Calculated properties

With LAK on r2SCAN geometries, we obtain for an In atom (bonded to 5 O and 1 H; to 6 O without the defect; 2.02 Å from the defect) at an O vacancy holding one H (charge +1; as H on metal; the missing O was bonded to 2 In and 2 Ga; nearest metals Ga at 2.0 Å, In at 2.0 Å, In at 2.2 Å, Ga at 2.5 Å and Ga at 3.7 Å) in non-crystalline In-Ga oxide of metal composition In:Ga = 2:1 (remark: such values missed their lab check, which had only other elements; a learned potential made the glass) a ¹¹⁵In quadrupolar coupling constant C_Q of -113 MHz.

With r²SCAN, we obtain for an In atom (bonded to 5 O; 3.48 Å from the defect) at an O vacancy (charge 0; the missing O was bonded to 3 In; nearest metals In at 1.7 Å, In at 1.8 Å, In at 2.1 Å, In at 3.5 Å and In at 3.8 Å) in non-crystalline In-Zn oxide of metal composition In:Zn = 5:1 (remark: such values missed their lab check, which had only other elements; a learned potential made the glass; it may ionize in a larger cell) a ¹¹⁵In quadrupolar coupling constant C_Q of -422 MHz and an asymmetry parameter of the nuclear quadrupole interaction of 0.37.